Computed values

RhIrSi2 (#11) ((1,1) superlattice) was studied in SCAN, where its electronic density of states near the Fermi level (within about 0.4 eV) equals 0.320 states/eV per atom.
Within WC, ZnCo2Mn2Hf (#44) ((1,1) superlattice) (remark: not the ground state) is found to have an electronic density of states near the Fermi level (within about 0.4 eV) of 1.066 states/eV per atom, a spin polarization P close to the Fermi level of 8.51 % and a max. atomic spin moment ms of 1.044 μB.
NbTaTe4 (#156) ((2,2) superlattice) was studied in HSEsol, where its electronic density of states near the Fermi level (within about 0.4 eV) equals 0.640 states/eV per atom.
Experimentally, Ni3Mn (Pm-3m) has an ordered moment of 3.18 μB (powder, for Mn, ordered, W = 0.905, neutron diffraction). L12 Ni3Mn was studied in OFR2, where its electronic density of states near the Fermi level (within about 0.4 eV) equals 0.920 states/eV per atom, its spin polarization P close to the Fermi level equals 9.10 % and its max. atomic spin moment ms equals 3.315 μB.
Within DFT-LDA, Ga2ZnMgTi2 (#164) ((2,2) superlattice) is found to have an electronic density of states near the Fermi level (within about 0.4 eV) of 0.559 states/eV per atom.
ZnSnTe2 (R-3m) (2 + 2 superlattice) was studied in GGA-PBEsol, where its electronic density of states near the Fermi level (within about 0.4 eV) equals 0.248 states/eV per atom.
Within GGA-PBEsol, IrGe (Pnma) is found to have an electronic density of states near the Fermi level (within about 0.4 eV) of 0.527 states/eV per atom.
Within DFT-LDA, Ta2Mo3W3 (Pmmm) (1 + 1 superlattice) is found to have an electronic density of states near the Fermi level (within about 0.4 eV) of 0.460 states/eV per atom.
cupric oxide (#131) was studied in WC, where its electronic density of states near the Fermi level (within about 0.4 eV) equals 0.556 states/eV per atom, its C11 equals 230.7 GPa, its C12 equals 91.41 GPa, its C13 equals 149.7 GPa and its C33 equals 381.1 GPa.
NbTi (#187) ((3,3) superlattice) was studied in HSE, where its electronic density of states near the Fermi level (within about 0.4 eV) equals 0.940 states/eV per atom.
Within HSE12s, CaIrPtSiGe (P21/m) (2 + 2 superlattice) is found to have an electronic density of states near the Fermi level (within about 0.4 eV) of 0.275 states/eV per atom.
Within TM, PbTi2 (#63) is found to have an electronic density of states near the Fermi level (within about 0.4 eV) of 1.139 states/eV per atom.
AuCeSi (#186) was studied in GGA-PBEsol, where its electronic density of states near the Fermi level (within about 0.4 eV) equals 3.033 states/eV per atom, its spin polarization P close to the Fermi level equals 53.33 % and its max. atomic spin moment ms equals 0.659 μB.
Co4NbTi (#51) ((2,2) superlattice) was studied in r²SCAN (remark: doubtful), where its electronic density of states near the Fermi level (within about 0.4 eV) equals 1.095 states/eV per atom, its spin polarization P close to the Fermi level equals -9.41 % and its max. atomic spin moment ms equals 1.561 μB.
MgLa2N2 (I4/mmm) was studied in r²SCAN, where its electronic density of states near the Fermi level (within about 0.4 eV) equals 0.336 states/eV per atom.
CdNb2Ti (#131) was studied in GGA-PBEsol, where its electronic density of states near the Fermi level (within about 0.4 eV) equals 1.243 states/eV per atom.
Within GAM, CrWNi6 (P4/mmm) (1 + 1 superlattice) is found to have an electronic density of states near the Fermi level (within about 0.4 eV) of 1.648 states/eV per atom.
IrNi4 (I4/m) was studied in PBEsol+SOC, where its electronic density of states near the Fermi level (within about 0.4 eV) equals 1.632 states/eV per atom, its max. atomic spin moment ms equals 0.246 μB and its highest atom-resolved orbital moment mL in absolute value equals 0.048 μB.
Zn6PtNi (#123) ((1,1) superlattice) was studied in optB88-vdW, where its electronic density of states near the Fermi level (within about 0.4 eV) equals 0.277 states/eV per atom.
hexagonal close-packed niobium was studied in HSE, where its electronic density of states near the Fermi level (within about 0.4 eV) equals 1.068 states/eV per atom.
Within GGA-PBEsol, Ca3MgN (Pm-3m) is found to have an electronic density of states near the Fermi level (within about 0.4 eV) of 0.692 states/eV per atom, a GH of 31.04 GPa, a Young's modulus (Voigt–Reuss–Hill average) of 75.79 GPa, a C11 of 82.15 GPa, a C12 of 26.74 GPa and a C44 of 33.49 GPa.
Mg4Ru2CuAg (P4/mmm) (3 + 3 superlattice) was studied in r²SCAN, where its electronic density of states near the Fermi level (within about 0.4 eV) equals 0.458 states/eV per atom.
Ir2YLaAs2 (#44) ((1,1) superlattice) was studied in r²SCAN, where its electronic density of states near the Fermi level (within about 0.4 eV) equals 0.528 states/eV per atom.
Cr2V (#227) was studied in HSE, where its electronic density of states near the Fermi level (within about 0.4 eV) equals 0.759 states/eV per atom.
Within MVS, AgAl (#187) ((1,1) superlattice) is found to have an electronic density of states near the Fermi level (within about 0.4 eV) of 0.215 states/eV per atom.
Within BEEF-vdW, CeSeBr (#129) is found to have an electronic density of states near the Fermi level (within about 0.4 eV) of 1.568 states/eV per atom, a spin polarization P close to the Fermi level of 97.27 % and a max. atomic spin moment ms of 0.998 μB.
Within GGA-PBEsol, Al6RuFeLa2 (#123) ((2,2) superlattice) is found to have an electronic density of states near the Fermi level (within about 0.4 eV) of 0.355 states/eV per atom.
iron disilicide (#123) was studied in SCAN, where its electronic density of states near the Fermi level (within about 0.4 eV) equals 0.361 states/eV per atom.
Within optB86b-vdW, CdHfPd2 (Fm-3m) is found to have an electronic density of states near the Fermi level (within about 0.4 eV) of 0.590 states/eV per atom.
NiCuNb (#74) ((1,1) superlattice) was studied in DFT-LDA, where its electronic density of states near the Fermi level (within about 0.4 eV) equals 1.340 states/eV per atom.
tungsten disulfide (#166) was studied in rev-vdW-DF2, where its electronic density of states near the Fermi level (within about 0.4 eV) equals 0.403 states/eV per atom.
Within r²SCAN, Al4NiPtAgCo (#47) ((1,1) superlattice) is found to have an electronic density of states near the Fermi level (within about 0.4 eV) of 0.325 states/eV per atom, a spin polarization P close to the Fermi level of -18.88 % and a max. atomic spin moment ms of 1.116 μB.